Calculated properties

a dielectric-dependent hybrid + spin-orbit coupling gives the β-(InxGa1−x)2O3 (x = 0.125)/β-Al1.25In0.5Ga0.25O3 heterojunction, strained to β-Al0.25In0.25Ga1.5O3 (−201) an electron barrier from the first layer into the second of 0.674 eV, a calculated first layer's gap of 4.80 eV and a calculated second layer's gap of 5.57 eV.

HSE06 + spin-orbit coupling gives the GaSb/AlAs1−xSbx (x = 0.5) heterojunction, strained to In0.7Al0.3As (001) an electron barrier from the first layer into the second of -0.0496 eV, a hole barrier from the first layer into the second of 0.861 eV, a calculated first layer's gap of 0.701 eV and a calculated second layer's gap of 1.51 eV.

a dielectric-dependent hybrid + spin-orbit coupling gives AgNbO3/NaSbO3 on Ca0.5Pb0.5Zr0.5Ge0.5O3(001) (remark: this method failed a lab check: barrier for electrons) an electron barrier from the first layer into the second of -0.570 eV.

HSE06 + spin-orbit coupling predicts that the ZnS1−xTex (x = 0.6875)/Zn0.9375Mg0.0625S0.3125Se0.6875 heterojunction, strained to GaAs (001) has an electron barrier from the first layer into the second of -0.236 eV, a hole barrier from the first layer into the second of 1.07 eV, a calculated first layer's gap of 1.68 eV and a calculated second layer's gap of 2.52 eV.

a dielectric-dependent hybrid + spin-orbit coupling gives the PbTiO3/LaAlxSc1−xO3 (x = 0.25) heterojunction, strained to LaAl0.25Sc0.75O3 (001) (remark: this method failed a lab check: barrier for electrons) an electron barrier from the first layer into the second of 2.80 eV.

HSE06 + spin-orbit coupling gives the CdSe/MgSe1−xTex (x = 0.75) heterojunction, strained to ZnTe (001) an electron barrier from the first layer into the second of 1.57 eV, a hole barrier from the first layer into the second of -0.216 eV, a calculated first layer's gap of 1.38 eV and a calculated second layer's gap of 2.73 eV.

HSE06 + spin-orbit coupling predicts that the In0.75Ga0.25As0.5625P0.4375/InxAl1−xAs (x = 0.0625) heterojunction, strained to InP (001) has an electron barrier from the first layer into the second of 0.569 eV, a hole barrier from the first layer into the second of 0.197 eV, a calculated first layer's gap of 0.894 eV and a calculated second layer's gap of 1.66 eV.

HSE06 + spin-orbit coupling gives the Ge1−xSnx (x = 0.125)/Si1−xGex (x = 0.75) heterojunction, strained to Si0.25Ge0.75 (001) an electron barrier from the first layer into the second of 0.0715 eV, a hole barrier from the first layer into the second of 0.514 eV and a calculated second layer's gap of 0.925 eV.

HSE06 + spin-orbit coupling gives the In0.3125Ga0.6875As0.25Sb0.75/In0.5625Al0.4375As0.4375Sb0.5625 heterojunction, strained to GaSb (001) an electron barrier from the first layer into the second of 0.276 eV, a hole barrier from the first layer into the second of 0.285 eV, a calculated first layer's gap of 0.313 eV and a calculated second layer's gap of 0.874 eV.

HSE06 + spin-orbit coupling predicts that In0.4375Ga0.5625As/AlP0.6875Sb0.3125 on GaAs(001) has an electron barrier from the first layer into the second of 0.321 eV, a hole barrier from the first layer into the second of 0.319 eV, a calculated first layer's gap of 0.784 eV and a calculated second layer's gap of 1.42 eV.

HSE06 + spin-orbit coupling gives AlAs0.3125Sb0.6875/In0.0625Al0.9375As on In0.55Ga0.45As(001) an electron barrier from the first layer into the second of -0.252 eV, a hole barrier from the first layer into the second of 0.571 eV, a calculated first layer's gap of 1.33 eV and a calculated second layer's gap of 1.65 eV.

HSE06 + spin-orbit coupling gives the InxGa1−xAs (x = 0.5625)/In0.3125Al0.1875Ga0.5As heterojunction, strained to In0.375Al0.625As (001) an electron barrier from the first layer into the second of 0.315 eV, a hole barrier from the first layer into the second of 0.155 eV, a calculated first layer's gap of 0.625 eV and a calculated second layer's gap of 1.10 eV.

HSE06 + spin-orbit coupling predicts that the In0.875Ga0.125As0.4375P0.5625/In0.3125Al0.6875As0.75P0.25 heterojunction, strained to In0.3125Al0.6875As0.75P0.25 (001) has an electron barrier from the first layer into the second of 0.656 eV, a hole barrier from the first layer into the second of 0.308 eV, a calculated first layer's gap of 0.965 eV and a calculated second layer's gap of 1.93 eV.

HSE06 + spin-orbit coupling predicts that the In0.375Al0.625P0.9375Sb0.0625/Zn0.6875Mg0.3125S0.125Se0.875 heterojunction, strained to GaAs (110) (remark: this method failed a lab check: barrier for electrons) has an electron barrier from the first layer into the second of -0.00488 eV.

HSE06 + spin-orbit coupling predicts that the InxGa1−xAs (x = 0.4375)/Al0.25Ga0.75As0.1875P0.5625Sb0.25 heterojunction, strained to GaAs (001) has an electron barrier from the first layer into the second of 0.647 eV, a hole barrier from the first layer into the second of 0.169 eV, a calculated first layer's gap of 0.784 eV and a calculated second layer's gap of 1.60 eV.

HSE06 + spin-orbit coupling gives the In0.25Ga0.75As0.0625Sb0.9375/AlAs1−xSbx (x = 0.875) heterojunction, strained to GaSb (001) an electron barrier from the first layer into the second of 0.608 eV, a hole barrier from the first layer into the second of 0.555 eV, a calculated first layer's gap of 0.345 eV and a calculated second layer's gap of 1.51 eV.